Relaxed structures from a DFT study of aniline adsorbed on a free monolayer of MoSe2

They can include metastable forms and reference structures, such as a clean host or a free molecule. Learned potentials proposed many of the starting structures, and made any amorphous part.

A slab (C6H7Mo16NSe32), relaxed in r2SCAN+rVV10 with the first atom held:
62
Lattice="13.2216 0 0 -6.6108 11.4502 0 0 0 24" pbc="T T F"
Se 1.653 0.954 5
Se 4.959 0.95 5.003
Se 8.263 0.95 5.003
Se 11.569 0.952 5
Se 0 3.813 5.008
Se 3.305 3.814 5.006
Se 6.611 3.813 5.005
Se 9.918 3.814 5.006
Se -1.652 6.673 5.007
Se 1.652 6.673 5.007
Se 4.956 6.674 5.002
Se 8.266 6.674 5.002
Se -3.303 9.534 4.999
Se 0 9.534 5.004
Se 3.303 9.534 4.999
Se 6.611 9.536 4.991
Mo -4.958 10.49 6.649
Mo 4.959 10.489 6.65
Mo 0 1.903 6.66
Mo 3.307 1.904 6.659
Mo 6.611 1.904 6.66
Mo 9.916 1.904 6.659
Mo -1.653 4.766 6.665
Mo 1.653 4.766 6.665
Mo 4.958 4.768 6.661
Mo 8.264 4.768 6.661
Mo -3.306 7.629 6.66
Mo 0 7.628 6.663
Mo 3.306 7.629 6.66
Mo 6.611 7.631 6.654
Mo -1.653 10.491 6.658
Mo 1.653 10.491 6.658
Se 1.655 0.943 8.312
Se 4.958 0.948 8.316
Se 8.264 0.948 8.316
Se 11.567 0.942 8.312
Se 0 3.808 8.321
Se 3.308 3.811 8.319
Se 6.611 3.813 8.317
Se 9.914 3.811 8.318
Se -1.655 6.676 8.32
Se 1.655 6.676 8.32
Se 4.962 6.679 8.317
Se 8.26 6.679 8.317
Se -3.309 9.54 8.314
Se 0 9.539 8.316
Se 3.309 9.539 8.314
Se 6.611 9.54 8.301
H 0.837 1.401 11.276
H 12.384 1.403 11.277
H 6.605 7.12 11.501
C 6.606 8.203 11.504
H -4.473 8.375 11.498
H 4.464 8.379 11.497
C 5.409 8.912 11.505
C 7.805 8.909 11.505
C -5.408 10.297 11.51
C 5.403 10.299 11.51
H -4.467 10.837 11.516
H 4.463 10.841 11.516
C 6.609 11.014 11.52
N -0.001 0.945 11.602

A slab (C6H7Mo16NSe32), relaxed in r2SCAN+rVV10 with the first atom held:
62
Lattice="13.2216 0 0 -6.6108 11.4502 0 0 0 24" pbc="T T F"
Se 1.653 0.954 5
Se 4.958 0.955 5.004
Se 8.259 0.955 5.005
Se 11.563 0.956 5
Se -0.002 3.819 4.993
Se 3.305 3.819 4.999
Se 6.609 3.818 5.003
Se 9.912 3.819 5
Se -1.654 6.684 5.002
Se 1.65 6.684 5.002
Se 4.957 6.683 5.005
Se 8.261 6.683 5.005
Se -3.306 9.544 5.005
Se -0.002 9.544 5.007
Se 3.302 9.545 5.005
Se 6.609 9.544 5.005
Mo -0.002 1.912 6.652
Mo 3.305 1.912 6.657
Mo 6.609 1.911 6.662
Mo 9.912 1.912 6.658
Mo -1.654 4.772 6.654
Mo 1.65 4.772 6.653
Mo 4.956 4.773 6.658
Mo 8.261 4.773 6.659
Mo -3.307 7.635 6.661
Mo -0.002 7.634 6.662
Mo 3.303 7.636 6.66
Mo 6.609 7.636 6.662
Mo -4.96 10.498 6.66
Mo -1.655 10.498 6.663
Mo 1.65 10.498 6.663
Mo 4.955 10.499 6.66
Se 1.651 0.962 8.311
Se 4.955 0.958 8.317
Se 8.262 0.958 8.318
Se 11.567 0.962 8.312
Se -0.002 3.818 8.302
Se 3.301 3.82 8.314
Se 6.609 3.821 8.316
Se 9.917 3.821 8.315
Se -1.655 6.676 8.318
Se 1.651 6.676 8.317
Se 4.955 6.68 8.317
Se 8.263 6.68 8.317
Se -3.308 9.544 8.318
Se -0.002 9.542 8.319
Se 3.304 9.544 8.318
Se 6.609 9.548 8.318
H 0.853 0.493 11.265
H 12.399 0.49 11.267
C 0.012 2.33 11.513
H 2.157 2.509 11.506
H 11.087 2.501 11.515
C -1.195 3.044 11.507
C 1.216 3.049 11.502
C -1.191 4.431 11.505
C 1.206 4.436 11.5
H -2.136 4.963 11.501
H 2.149 4.971 11.492
C 0.006 5.141 11.502
H 0.004 6.224 11.501
N 0.014 0.949 11.589

A slab (C6H7Mo16NSe32), relaxed in r2SCAN+rVV10 with the first atom held:
62
Lattice="13.2216 0 0 -6.6108 11.4502 0 0 0 24" pbc="T T F"
Se 1.653 0.954 5
Se 4.958 0.954 5.009
Se 8.26 0.955 5.007
Se 11.565 0.957 4.995
Se -0.004 3.824 5.002
Se 3.304 3.82 5.006
Se 6.61 3.818 5.009
Se 9.914 3.821 5.007
Se -1.656 6.683 5.012
Se 1.648 6.683 5.007
Se 4.955 6.68 5.006
Se 8.264 6.681 5.009
Se -3.308 9.544 5.012
Se -0.005 9.544 5.011
Se 3.298 9.543 5.003
Se 6.611 9.543 5.002
Mo -0.002 1.911 6.652
Mo 3.302 1.911 6.66
Mo 6.61 1.91 6.665
Mo 9.916 1.909 6.659
Mo -1.655 4.772 6.665
Mo 1.65 4.773 6.661
Mo 4.956 4.773 6.664
Mo 8.262 4.772 6.665
Mo -3.309 7.637 6.669
Mo -0.003 7.636 6.668
Mo 3.302 7.636 6.662
Mo 6.608 7.636 6.66
Mo -4.963 10.5 6.664
Mo -1.656 10.498 6.669
Mo 1.651 10.498 6.665
Mo 4.955 10.498 6.652
Se 1.646 0.961 8.315
Se 4.954 0.959 8.321
Se 8.267 0.957 8.322
Se 11.572 0.953 8.304
Se -0.001 3.813 8.317
Se 3.301 3.818 8.318
Se 6.609 3.818 8.321
Se 9.916 3.813 8.322
Se -1.655 6.679 8.323
Se 1.652 6.68 8.32
Se 4.955 6.683 8.318
Se 8.258 6.682 8.322
Se -3.314 9.548 8.325
Se -0.001 9.545 8.323
Se 3.308 9.546 8.317
Se 6.602 9.546 8.316
N -5.699 10.914 11.414
C 12.94 0.16 11.503
C -0.291 1.561 11.517
H 0.65 2.101 11.495
H 5.097 9.845 11.49
C 5.105 10.93 11.514
C 10.521 0.185 11.556
C 10.514 1.576 11.581
H 9.58 2.121 11.612
C 11.729 2.254 11.558
H -1.477 3.338 11.568
H 2.974 11.088 11.564
H -5.719 9.951 11.705
H -4.871 11.404 11.708

A slab (C6H7Mo16NSe32), relaxed in r2SCAN+rVV10 with the first atom held:
62
Lattice="13.2216 0 0 -6.6108 11.4502 0 0 0 24" pbc="T T F"
Se 1.653 0.954 5
Se 4.953 0.953 5.007
Se 8.256 0.951 5.003
Se 11.564 0.954 4.994
Se -0.005 3.818 5
Se 3.299 3.815 5.008
Se 6.603 3.815 5.005
Se 9.91 3.817 4.999
Se -1.657 6.681 5.004
Se 1.646 6.678 5.007
Se 4.951 6.677 5.006
Se 8.259 6.679 5.003
Se -3.308 9.54 5.004
Se -0.005 9.541 5.008
Se 3.297 9.54 5.003
Se 6.606 9.54 4.999
Mo -0.005 1.907 6.654
Mo 3.299 1.906 6.663
Mo 6.606 1.907 6.662
Mo 9.911 1.907 6.654
Mo -1.659 4.77 6.656
Mo 1.645 4.769 6.662
Mo 4.951 4.769 6.663
Mo 8.258 4.77 6.658
Mo -3.311 7.632 6.661
Mo -0.005 7.633 6.664
Mo 3.3 7.633 6.662
Mo 6.605 7.633 6.658
Mo -4.963 10.495 6.656
Mo -1.658 10.495 6.664
Mo 1.649 10.496 6.663
Mo 4.953 10.496 6.654
Se 1.643 0.949 8.314
Se 4.953 0.953 8.32
Se 8.263 0.956 8.318
Se 11.564 0.954 8.301
Se -0.012 3.813 8.314
Se 3.297 3.814 8.32
Se 6.607 3.816 8.317
Se 9.911 3.813 8.313
Se -1.659 6.675 8.317
Se 1.647 6.678 8.319
Se 4.953 6.68 8.317
Se 8.257 6.678 8.316
Se -3.314 9.541 8.317
Se -0.003 9.542 8.32
Se 3.305 9.544 8.318
Se 6.604 9.543 8.313
N 0.796 2.367 11.443
C 10.364 0.312 11.528
C 12.78 0.288 11.524
C -0.409 1.689 11.513
C 10.393 1.703 11.516
H 9.465 2.265 11.508
C 11.599 2.389 11.506
H -1.613 3.475 11.489
H 4.955 9.98 11.537
C 4.957 11.065 11.533
H -6.12 11.182 11.521
H 2.809 11.232 11.532
H 1.614 1.864 11.744
H 0.787 3.331 11.73

A slab (C6H7Mo16NSe32), relaxed in r2SCAN+rVV10 with the first atom held:
62
Lattice="13.2216 0 0 -6.6108 11.4502 0 0 0 24" pbc="T T F"
Se 1.653 0.954 5
Se 4.958 0.956 5.001
Se 8.262 0.956 5.002
Se 11.565 0.956 4.998
Se -0.002 3.821 4.999
Se 3.305 3.819 5.002
Se 6.61 3.819 5.004
Se 9.914 3.82 5.003
Se -1.655 6.682 5.003
Se 1.652 6.681 5.003
Se 4.957 6.68 5.004
Se 8.263 6.681 5.004
Se -3.306 9.542 5.001
Se -0.001 9.543 5.002
Se 3.303 9.542 5.002
Se 6.611 9.541 5.003
Mo -0.005 1.912 6.652
Mo 3.308 1.911 6.657
Mo 6.61 1.911 6.659
Mo 9.915 1.91 6.658
Mo -1.654 4.773 6.658
Mo 1.652 4.771 6.658
Mo 4.957 4.772 6.66
Mo 8.262 4.773 6.661
Mo -3.306 7.637 6.66
Mo -0.001 7.635 6.659
Mo 3.304 7.635 6.659
Mo 6.61 7.633 6.66
Mo -4.957 10.494 6.659
Mo -1.654 10.497 6.657
Mo 1.651 10.498 6.658
Mo 4.956 10.498 6.656
Se 1.648 0.961 8.302
Se 4.959 0.954 8.315
Se 8.263 0.956 8.315
Se 11.568 0.956 8.313
Se -0.002 3.818 8.313
Se 3.304 3.817 8.317
Se 6.61 3.818 8.317
Se 9.915 3.818 8.315
Se -1.654 6.681 8.316
Se 1.651 6.68 8.315
Se 4.956 6.68 8.317
Se 8.263 6.682 8.318
Se -3.303 9.544 8.319
Se -0.002 9.544 8.315
Se 3.304 9.544 8.315
Se 6.607 9.542 8.313
H -5.256 10.996 10.597
H 3.128 1.132 11.021
N -5.031 10.47 11.427
H 7.405 9.929 11.753
C 3.062 0.829 12.061
C -4.356 11.189 12.408
H 4.382 2.362 12.748
C 3.767 1.518 13.037
C -4.427 10.805 13.751
H -5.046 9.959 14.03
C 3.687 1.139 14.373
C 2.892 0.051 14.718
H 4.231 1.682 15.134
H -3.793 11.192 15.754
